## Ba-substituted Ruddlesden-Popper Sr4Ti3O10 (2 Ba on Sr sites per 2 f.u.), most stable of the configurations tested, unstressed, monoclinic Cm
DFT-PBEsol results
remark: not checked against measurements
calculated band gap: 1.80 eV

## polar orthorhombic (Pca21) HfO2 with Mg on 6.25% of the cation sites and compensating vacancies on 3.12% of the O sites, (111) film at -2% biaxial strain, one quasi-random Hf30Mg2O62 cell, lowest unconstrained path found for polarization reversal in 32 formula units
HSE06 on r2SCAN+rVV10 geometries results
calculated band gap (at the transition state): 5.96 eV

## Y-substituted AlN in the layered hexagonal phase, kept flat, with Y at 33.3% cation-site occupancy, film constrained in plane to the (0001) net of the wurtzite phase, equibiaxial strain -3%, alloy modeled by one Al32Y16N48 SQS
DFT-r2SCAN results
remark: the same calculation in HSE06 missed its lab check
calculated band gap (counting any defect levels): 1.89 eV

## NaCl-type Zn0.67Mg0.33O with La on 4.17% of cation sites, compensated by 2.08% cation-site vacancies, relaxed lattice parameters and positions (zero stress), one Zn29Mg16La2O48 SQS, no configurational averaging
DFT-r2SCAN results
remark: the same calculation in HSE06 missed its lab check
calculated band gap (counting any defect levels): 2.39 eV

## Pbca-ZrO2 (antipolar orthorhombic polymorph), εxx = εyy = -1% referred to the polar phase's (101) plane, this phase's own lowest-energy orientation
HSE06 on r2SCAN+rVV10 geometries results
remark: not checked against measurements
calculated band gap: 5.50 eV

## monoclinic P21/c Hf0.5Zr0.5O2 co-doped with La (9.38%) and V (9.38%) on the cation sublattice, relaxed lattice parameters and positions (zero stress), one Hf13Zr13La3V3O64 SQS, no configurational averaging
DFT (LDA) results
remark: not checked against measurements
calculated band gap (counting any defect levels): 1.98 eV

## tetragonal Hf0.5Zr0.5O2:Sr,Ta (P42/nmc, 3.12% Sr and 6.25% Ta relative to all cations), relaxed lattice parameters and positions (zero stress), one Zr15Hf14Ta2SrO64 SQS, no configurational averaging
DFT-PBEsol results
remark: not checked against measurements; the tetragonal cell is distorted, and is tetragonal only on average
calculated band gap (counting any defect levels): 3.66 eV

## Y-V co-doped Pbcn HfO2 (9.38 cat.% Y, 9.38 cat.% V), relaxed lattice parameters and positions (zero stress), one Hf26Y3V3O64 SQS, no configurational averaging
DFT-r2SCAN results
remark: not checked against measurements
calculated band gap (counting any defect levels): 2.48 eV

## NaCl-type Zn0.67Mg0.33O with Ga on 4.17% of cation sites, compensated by 2.08% cation-site vacancies, relaxed lattice parameters and positions (zero stress), one Zn29Mg16Ga2O48 SQS, no configurational averaging
DFT (LDA) results
remark: the same calculation in HSE06 missed its lab check
calculated band gap (counting any defect levels): 1.92 eV

## polar Pca2₁ HfO2 containing Sr on 3.12% of cation sites together with compensating O-site vacancies on 1.56% of O sites, (001) epitaxial film, biaxial strain of +2%, alloy modelled by one Hf31SrO63 SQS, spatially uniform switching where the spacer layers turn polar and the polar layers turn into spacers
HSE06 on r2SCAN+rVV10 geometries results
calculated band gap (at the transition state): 5.37 eV

## polar Pca2₁ phase of HfO2 with 3.12 cat.% Mg and 3.12 cat.% W, relaxed lattice parameters and positions (zero stress), one Hf30MgWO64 SQS, no configurational averaging
HSE06 on r2SCAN+rVV10 geometries results
remark: not checked against measurements
calculated band gap (counting any defect levels): 3.78 eV

## GaN in the NaCl (B1) structure containing 4.17% lithium and 8.33% titanium on the metal sites, relaxed lattice parameters and positions (zero stress), one Ga42Ti4Li2N48 SQS, no configurational averaging
DFT-PBEsol results
remark: the same calculation in HSE06 missed its lab check
calculated band gap (counting any defect levels): 1.01 eV